Calculations on LiK2Rb3As2 [R-3m] with PBEsol yield a formation energy of -0.4 eV atom⁻¹. With HSE06, we obtain for ScNaTe2 [R-3m] (remark: without LO-TO splitting) a highest Γ-point phonon frequency of 255 cm^-1. With PBEsol, we obtain for TiMnCl6 [R-3] (+2.25% shear strain between [11-20] and [0001]) a largest on-site spin moment of 4.147 μB, an E_strained − E_unstrained of 0.912 meV/atom and a shearing stress of 0.600 GPa. Calculations on In5Ga2ScN8 [P3m1] with HSE06 yield a computed minimum direct band gap of 1.325 eV. Calculations on Cd2K2STeSe [Cm] with HSE06 yield a cell volume per atom of 32 Å³ per atom. With PBEsol, we obtain for Au2Rh2Ba4CN [I4/mmm] a bulk modulus of 65 GPa. Calculations on Be2Zn5S7 [R3m] (+3% biaxial strain in the (0001) plane) with r2SCAN+rVV10 yield a direction-averaged hole mass mh (harmonic mean) of 0.569 mₑ, an E_strained − E_unstrained of 16.36 meV/atom and a mean in-plane stress (negative in compression) of 4.668 GPa. Calculations on BaMoH6 [R-3m] with HSE06 yield a largest on-site spin moment of 2.346 μB. Calculations on BaSrAg2P2 [P-3m1] with MACE-MPA-0 (machine-learned potential) yield a formation energy of -0.8 eV atom⁻¹. With r2SCAN, we obtain for moganite (SiO2) (-3% uniaxial strain along [100]) an a of 13.39 Å, a b of 4.883 Å, a c lattice constant of 8.635 Å, a density ρ of 2.690 g/cc, a mean NN distance of 1.610 Å and a shortest center-to-vertex distance in the O coordination polyhedron of 1.607 Å. In experiments on unstrained SiO2 (phase not stated), the density is 2.65 g/cm³ (crystalline). With PBEsol, we obtain for Sr3GeO5 [P-43m] a formation energy of -2.6 eV atom⁻¹. With PBEsol, we obtain for GaIrTiBe [F-43m] a cell volume per atom of 13 Å³ per atom. With PET-OMAD-S (machine-learned potential), we obtain for SnHgCu2S2Se2 [C2] an arithmetic mean of the Voigt and Reuss shear moduli of 20.49 GPa, a modulus of elasticity (Hill average) of 55.59 GPa, an isotropic Poisson ratio (VRH) of 0.356, a longitudinal wave speed cL in a polycrystal of 3.851 km/s, a vt (polycrystal) of 1.819 km/s and a Debye temperature derived from elastic moduli of 216.2 K. Calculations on TiHf3C2O2 [P-3m1] with PBEsol yield a formation energy of -1.8 eV atom⁻¹. With r2SCAN+rVV10, we obtain for MoTaCr2C4 [P2/m] an electronic density of states near the Fermi level (within about 0.2 eV) of 0.423 states/eV per atom, an electron spin polarization in an energy window around EF of 20.78 % and a largest on-site spin moment of 2.266 μB. Calculations on ScLuSb [I4/mmm] with SCAN+rVV10 yield a cell volume per atom of 24 Å³ per atom.